K2SrCdCl6 (Fm-3m) was studied in hybrid DFT (HSE06), where its calculated band gap equals 5.57 eV. CdIn2Te2Se2 (C2) was studied in hybrid DFT (HSE06), where its calculated band gap equals 1.53 eV.